{"compound": "splitting of chemisorbed SiHI into adsorbed SiH and an iodine adatom on Si-terminated CoSi2(111)", "method": "optB88-vdW//rev-vdW-DF2", "remark": "not checked against measurements", "ΔE_rxn (species adsorbed separately) [eV]": -0.17}
{"compound": "dissociation of adsorbed CHCHCHCHC into adsorbed CHCCHCHC and H on Ru(10-11)", "method": "RPBE//rev-vdW-DF2", "remark": "not checked against measurements", "ΔE_rxn (species adsorbed separately) [eV]": -0.10}